DFT results

Q: What does HSE06 give for a neutral In vacancy in Ag6InAl (space group R-3) (32-atom cell, from the pure elements) (remark: doubtful: it includes the strain energy of another functional's geometry)?
A: The defect formation enthalpy ΔHf is 1.26 eV.

Q: What does LDA give for Br on the S site in Cu2ZnSiS2Te2 (space group C2, no. 5) (1 out of 8) (remark: doubtful: it includes the strain energy of another functional's geometry)?
A: The energy of substitution is 1.34 eV.

Task: estimate the GAM result for a (11-20)-oriented KLuO2 surface (space group R-3m, no. 166) (10.1 Å thick film) (remark: doubtful: it includes the strain energy of another functional's geometry).
Answer: E_surf 1.10 J m⁻²

Task: estimate the HISS result for a (110)-oriented FeRhPdZn surface (space group F-43m, no. 216) (4.2 Å thick film).
Answer: workfunction 4.57 eV

Task: estimate the PBEsol result for the (100) surface of Mg4Bi2N (space group I4/mmm) (8.7 Å film).
Answer: E_surf 0.69 J m⁻²

Q: What does HSE06 give for Zn substituting for Ag in Ag2V3S6Te (space group P-62m) (1 in 6)?
A: The density of states N(E) averaged over approximately EF ± 0.4 eV is 0.261 states/eV per atom.

Q: What does PBEsol give for the (100) surface of Fe3Pt4Ni2 (space group C2/m) (15.7 Å film) (remark: doubtful: the result may have an error that comes from the set-up or the analysis)?
A: The maximum site-projected spin moment is 3.082 μ_B.

Q: What does HSE06 give for Co on the Ga site in InGaZnO4 (indium gallium zinc oxide) (space group R3m, no. 160) (1 out of 4)?
A: The calculated maximum gap around the Fermi energy is 2.394 eV, the calculated E_gap (HOMO-LUMO) is 2.394 eV, the net spin magnetisation per cell is 2 μ_B and the maximum site-projected spin moment is 1.904 μ_B.
As measured, undoped InGaZnO4 (R-3m) has a band gap of 3.5 eV (single crystal).

Q: What does HSE06 give for TiTaPt2Al4 (space group Pmm2, no. 25)?
A: The density of states N(E) averaged over approximately EF ± 0.4 eV is 0.457 states/eV per atom.

Task: estimate the BLYP result for a film with its surfaces parallel to the (010) planes of Ru3Ga2Al (slab thickness ca. 13 Å, Miller indices {110} in the underlying cubic lattice, In substitution at the outermost Ga positions).
Answer: workfunction 4.04 eV

Q: What does r2SCAN+D3(BJ) give for P on the S site (site 3 of 3) in TiPtS3Se (space group P3m1, no. 156) (1 out of 12)?
A: The calculated E_gap (HOMO-LUMO) is 0.000 eV.

Task: estimate the r2SCAN result for a neutral S vacancy defect (4-fold site) in Bi5S8 (space group F-43m, no. 216) (in the bismuth-rich limit, using a cell of 26 atoms).
Answer: defect formation enthalpy ΔHf -1.06 eV